According to TASK on r2SCAN geometries, beta-Ga2O3 (C2/m) containing 1.6×10²¹ rhenium atoms per cubic centimeter in place of 4.17% of its gallium atoms (periodic array of neutral dopants, site beside 6 O, at the undoped r2SCAN lattice, site symmetry m, no spin-orbit coupling) (remark: the same calculation in HSE06 missed its lab check; dopant states pin the Fermi level, so the carrier count is an estimate) has an optical effective mass along a (undoped host with as many electrons in rigid bands) of 0.322 m_e, an optical effective mass along b (undoped host with as many electrons in rigid bands) of 0.318 m_e and an optical effective mass normal to a and b (undoped host with as many electrons in rigid bands) of 0.307 m_e.